Calculated properties

compound & space group & system & functional & remark & result \\
\hline
a-In-Zn-O (cation ratio In:Zn = 5:1) & - & O atom (bonded to 3 In and 1 Zn; 3.31 Å from the defect) at an O vacancy (charge +2; the missing O was bonded to 4 In; nearest metals In at 2.3 Å, In at 2.7 Å, In at 2.7 Å, In at 2.9 Å and In at 3.5 Å) & HSE06 on r²SCAN geometries & such values missed their lab check; a learned potential made the glass; includes a lasting rearrangement of the glass & C_Q (e²qQ/h) of ¹⁷O 3.56 MHz \\
H-terminated Si(100)-(2×1) (one H per dimer atom) & - & band of the antisymmetric deformation of CH3 bonded to O (mixed with the antisymmetric deformation of CH3 bonded to C; umbrella of CH3 bonded to O; 2 modes per cell) at the reacting site after the step Si-H* + Hf(MeCp)2Me(OMe) → Si-Hf(MeCp)2(OMe)* + CH4, lateral cell size 1.2 nm² & rev-vdW-DF2 & not checked against measurements; the product may have lower forms & infrared intensity per cell for polarization perpendicular to the surface 0.2 km/mol \\
A-lanthana & - & interstitial tantalum atom & r²SCAN & - & QTAIM charge of the Ta atom with the defect in the 0 charge state 1.33 e; QTAIM charge of the Ta atom with the defect in the -1 charge state 1.09 e \\
InGaZnO4 & P2/m & vacancy of O next to a vacancy of O, Ga and Zn ordered in rows, charge +1, spin 1/2, on the O site with 3 In and 1 Zn at a mean 2.12 Å and the O site with 3 In and 1 Zn at a mean 2.12 Å, about C2h symmetry, nucleus: O with 1 Ga at 1.94 Å and 3 In at 2.19 to 2.24 Å, 2.19 Å from the atom with the most spin, mean of 4 alike & HSE & this charge is never the stable one & p-orbital spin population in the atom's PAW sphere 0.012 electrons \\
surface-fluorinated bixbyite Y$_2$O$_3$(111) (3.1 × 10¹⁴ bridging F/cm²) after HF uptake of 4.1 × 10¹⁴ cm⁻² & - & reaction HF(g) → HF(surface, split or whole), lateral cell area of 1.94 nm² & rev-vdW-DF2//r²SCAN+rVV10 & not checked against measurements; a rebuilt layer, which a real surface needn't reach & mean reaction energy between zero coverage and this coverage -2.09 eV; average ΔE of reaction over the coverage range from 3.1 per nm² to the present coverage -1.85 eV \\
Zn$_4$SeS$_3$ & No. 215 & rhenium atom occupying a zinc lattice site, chemically ordered alloy & HSE & a charge may not be stable & q$_{max}$ (stable charge states) 3 e; lowest stable defect charge state -1 e \\
ethylcyclopentadienyl-splitting step Al(CH$_3$CH(CH$_2$)CH$_3$)2(EtCp)* → Al(CH$_3$CH(CH$_2$)CH$_3$)2* + (EtCp)* on the Al-terminated NiAl(100) surface & - & - & RPBE//rev-vdW-DF2 & the path may not begin at the reactant's pose; further bonds break past the saddle & E$_a$,app (from the gas-phase reactant) 0.03 eV \\
Pt on 1L 1T-PtS$_2$ (one adsorbed atom) & - & - & transition-state theory on rev-vdW-DF2 with r²SCAN+rVV10's prefactor & the same calculation in r2SCAN+rVV10 missed its lab check on barriers & hopping rate per path in the easiest direction at 25 °C 7.9e+09 s⁻¹; hopping rate per path in the easiest direction at 100 °C 2.4e+10 s⁻¹; hopping rate per path in the easiest direction at 250 °C 8.8e+10 s⁻¹ \\
Cl substituting for Al at the metastable form of the coincidence interface of NiAl(110) with N-terminated wurtzite AlN(000-1) & - & substituting for Al 1.4 Å from the interface plane, one solute atom per 0.93 nm², matched at 8:11 surface cells, rotated by 12.4°, AlN strained by 3.7% and -2.7% & r²SCAN & not checked against measurements; an idealized interface, with no sites tried inside the AlN; the clean interface may be only metastable & bulk-to-segregation-site energy difference for the solute, substitutional in bulk NiAl as reference (negative = exothermic segregation) -2.35 eV \\
a 6-layer stack of WS2 in AbA BcB AbA BcB CaC AbA stacking & - & sites lettered from the bottom, anions in capitals & optB86b-vdW & not checked against measurements & V_2 − V_1 (mean electrostatic potential at each layer's atoms, layers numbered from the bottom) -48.8 mV; V_3 − V_2 (mean electrostatic potential at each layer's atoms, layers numbered from the bottom) 56.4 mV; V_4 − V_3 (mean electrostatic potential at each layer's atoms, layers numbered from the bottom) -57.2 mV; V_5 − V_4 (mean electrostatic potential at each layer's atoms, layers numbered from the bottom) -57.7 mV; V_6 − V_5 (mean electrostatic potential at each layer's atoms, layers numbered from the bottom) -64.4 mV \\
amorphous 1:3:2 indium-gallium-zinc oxide & - & O atom (of a hydroxyl; neighbours Zn at 2.08 Å (which has 4 O), Zn at 2.08 Å (4 O), In at 2.17 Å (6 O); H at 0.987 Å; 0.99 Å from the defect) at interstitial H (charge +1; as a hydroxyl; nearest metals Zn at 2.5 Å, Zn at 2.5 Å, In at 2.6 Å, In at 2.7 Å and In at 2.8 Å), broadening = 1 eV, energy calibrated to expt. ZnO peak & LAK with a full core hole on r²SCAN geometries & such values missed their lab check; a learned potential made the glass & E$_{onset}$ (O K-edge, σ = 0.25 Mb) 533.87 eV; centre of gravity of the oxygen K-edge X-ray absorption spectrum over 528–548 eV 539.16 eV; O K-edge absorption peak energy (single peak) 536.7 eV \\
HfZrO$_4$ (HZO) & No. 7 & tantalum atom occupying a hafnium lattice site, polar orthorhombic phase, Hf and Zr in alternate (001) planes, charge -1, spin 1, about C1 symmetry, nucleus: Hf with 7 O at 2.05 to 2.22 Å, 3.48 Å from the atom with the most spin & r²SCAN on HSE06 geometries & hardly checked against measurements for such a metal; the isotropic part lacks core polarization & isotropic hyperfine coupling constant of ¹⁷⁷Hf 8.71 MHz; ¹⁷⁷Hf anisotropic hyperfine parameter b (A∥ = a + 2b) -0.26 MHz \\
amorphous 1:1:2 indium-gallium-zinc oxide & - & O atom (neighbours Ga at 1.83 Å (which has 4 O), In at 2.03 Å (4 O), In at 2.14 Å (6 O); 4.2 Å from the defect) at an O vacancy holding one H (charge 0; as H on metal; the missing O was bonded to 1 In and 2 Zn; nearest metals Zn at 1.7 Å, Zn at 2.0 Å, In at 2.3 Å, Zn at 3.0 Å and Zn at 3.1 Å) & LAK on r²SCAN geometries & not checked against measurements; a learned potential made the glass; this form is never the stable one in HSE06 & ¹⁷O isotropic hfcc -39.0 MHz; oxygen-17 principal hyperfine parameter A of smallest magnitude -28.0 MHz; intermediate-magnitude ¹⁷O A-tensor principal component -28.4 MHz; largest-magnitude principal value of the ¹⁷O hyperfine tensor -60.6 MHz \\
α-AlF$_3$(11$\bar{2}$0) & - & ligand transfer F* + SiCl4 → Cl* + SiFCl3, which hands Cl to a top Al atom (originally bonded to 5 F), lateral cell area of 1.39 nm² & r²SCAN+rVV10 & - & Cl-Al separation at the saddle point (bond formed in the reaction) 2.23 Å; Si-F separation at the saddle point (bond formed in the reaction) 1.67 Å; silicon-chlorine distance in the transition-state geometry, for the bond that breaks 2.52 Å; fluorine-aluminum distance in the transition-state geometry, for the bond that breaks 1.92 Å; minimum possible magnitude of the TS imaginary frequency 45 cm⁻¹ \\
3C-silicon carbide & No. 216 & complex formed by an aluminum atom occupying a silicon lattice site and a boron atom occupying a carbon lattice site, 3C polytype, charge -1, spin 1/2, about C3v symmetry, nucleus: Si with 4 C at 1.87 to 1.89 Å, 4.66 Å from the atom with the most spin, mean of 3 alike & HSE & the isotropic part lacks core polarization & ²⁹Si principal hyperfine coupling constant (smallest in magnitude) -3.73 MHz; ²⁹Si A-tensor principal component of second-largest magnitude -3.97 MHz; largest-magnitude principal value of the ²⁹Si hyperfine tensor -7.34 MHz \\
MgZnO2 & Pmc21 & P on Mg's site, an ordered alloy & r²SCAN with HSE06 band edges & a further charge may be stable & q$_{max}$ (stable charge states) 3 e; lowest stable defect charge state 1 e \\
wurtzite ZnO & P63mc & vanadium (V, which isn't a vacancy) on Zn's site, in its lowest form at each charge & DD-r²SCAN & not checked against measurements & trace of the relaxation volume tensor for q = +2, E$_F$ at the VBM 6.2 Å^3; ΔV$_{rel}$ (q = +2, E$_F$ = E$_C$) 11.1 Å^3; rate of change of the formation energy with equibiaxial tensile strain in (001), charge +2, Fermi level at the top of the valence band -101 meV/%; lowest slope of formation energy vs. tensile strain among defect orientations, uniaxial stress along [100], charge +2, Fermi level at the valence band maximum -31 meV/%; maximum strain derivative of the defect formation energy over orientations, uniaxial tension along [100], charge state +2, Fermi level at the VBM -21 meV/% \\
a-Ga-Zn-O (cation ratio Ga:Zn = 1:2) & - & O atom (bonded to 1 Ga and 2 Zn; 3.46 Å from the defect) at an O vacancy (charge 0; the missing O was bonded to 4 Zn; nearest metals Zn at 1.5 Å, Zn at 1.6 Å, Zn at 1.9 Å, Zn at 2.2 Å and Zn at 3.1 Å) & r²SCAN & such values missed their lab check; a learned potential made the glass & C_Q (e²qQ/h) of ¹⁷O 4.99 MHz; electric-field-gradient (EFG) asymmetry η 0.46 \\
TiAl3 & I4/mmm & Br trapped at a vacancy of Al, the lowest of the inequivalent Al sites, Br next to 4 Ti and 8 Al, including the vacancy's formation, Br taken from HBr with release of H2, removed Al referred to the pure element & r²SCAN & not checked against measurements & energy of solution ΔE$_{sol}$ (ZPE not included) 2.52 eV; E$_{sol}$ (with ZPE) 2.52 eV \\
BN (boron nitride) & No. 216 & interstitial manganese atom & G0W0@r²SCAN + r²SCAN relaxation energies & a lower state may be missing; less sure for a partly filled d or f shell; a charge may not be stable; the host's gap may be too narrow; not converged with the cell's size; not checked against measurements & (1+/0) defect level above the top of the valence band 5.22 eV; (0/1-) defect level above the top of the valence band 5.40 eV \\
gaseous Si(NMe2)(OEt) & - & name: (dimethylamido)(ethoxo)silicon & G0W0@ωB97X-D3(BJ)//ωB97X-D3(BJ) & not checked against measurements & binding energy of occupied level 15, counted from the highest, with levels of like energy grouped 20.4 eV; binding energy of occupied level 16, counted from the highest, with levels of like energy grouped 20.9 eV; binding energy of occupied level 17, counted from the highest, with levels of like energy grouped 23.0 eV; binding energy of occupied level 18, counted from the highest, with levels of like energy grouped 24.1 eV; binding energy of occupied level 19, counted from the highest, with levels of like energy grouped 27.8 eV; binding energy of occupied level 20, counted from the highest, with levels of like energy grouped 30.8 eV \\
β-gallium(III) oxide & No. 12 & complex formed by a calcium atom occupying a gallium lattice site and a gallium vacancy, charge -1, spin 1/2, on the Ga site with 4 O at a mean 1.84 Å and the Ga site with 6 O at a mean 2.00 Å, about C1 symmetry, nucleus: O with 1 O at 1.30 Å and 1 Ga at 1.97 Å, 1.3 Å from the atom with the most spin & r²SCAN on HSE06 geometries & - & nuclear quadrupole coupling constant of ¹⁷O -13.8 MHz; local spin population from Voronoi analysis 0.459 electrons \\
Al(CH$_3$)$_2$Cl* → Al(CH$_3$)Cl* + CH$_3$* on the (110) face of CoAl, Al/Co-terminated, with 3.3 CH$_2$CHCH$_2$ nm⁻² preadsorbed & - & simulation cell of 0.91 nm² in the surface plane & harmonic transition-state theory on optB88-vdW//rev-vdW-DF2 & the same calculation in rev-vdW-DF2 missed its lab check on clean surfaces' barriers; the barrier may be too high, as the path starts above the reactants' lowest state; the saddle has no imaginary mode on a rigid slab; may be too fast, as any rise to the separated fragments isn't counted & log10 k$_f$(200 °C) in s⁻¹ 4.5; log10 k$_f$(300 °C) in s⁻¹ 5.8; log10 k$_f$(400 °C) in s⁻¹ 6.7; common logarithm of the reaction probability per surface collision from the gas phase at 300 °C, layer blocking not included -0.8 \\
a bilayer of boron phosphide on WSSe (S-W-Se from the bottom) in AbA Ca stacking & - & sites lettered from the bottom, anions in capitals, strained to a common lattice & HSE06-D3(BJ) on r²SCAN+rVV10 geometries & not checked against measurements; sensitive to the layer spacing, which this method didn't relax & E$_{rel}$ vs. AbA Bc stacking 61.30 meV per unit cell \\